* aqueous-phase HF$_2$⁻ attack cleaving the Ge–N linkage of the GeF$_3$-NHGe(OH)$_3$ cluster representing an oxidized germanium nitride surface, explicit solvation by 3 further H2O, 1 mol dm⁻³ etchant, associative mechanism as an alternative to the lowest route found: ωB97M-V/SMD//B3LYP-D4 (remark: this method missed its lab check; rough, as a constrained structure stands in for a saddle) Gibbs energy barrier at 25 °C (largest rise from the reactants or any minimum reached first) 48.1 kJ/mol